Simulation summary

* corundum (aluminum oxide), Ni_Al, charge -1, spin 1, about C3 symmetry, nucleus: Al with 6 O at 1.86 to 1.98 Å, 3.49 Å from the atom with the most spin, mean of 3 alike: PBEsol on HSE06 geometries ²⁷Al nuclear quadrupole coupling constant (NQCC) -3.96 MHz, atomic spin population (Voronoi partitioning) 0.001 electrons
* wurtzite aluminum nitride, Hf_Al–C_N center, charge +1, spin 1/2, about C3v symmetry, nucleus: Al with 4 N at 1.88 to 1.95 Å, 7.05 Å from the atom with the most spin: DD-PBE0 on HSE06 geometries ²⁷Al nuclear quadrupole coupling constant (NQCC) 5.11 MHz, atomic spin population (Voronoi partitioning) 0.001 electrons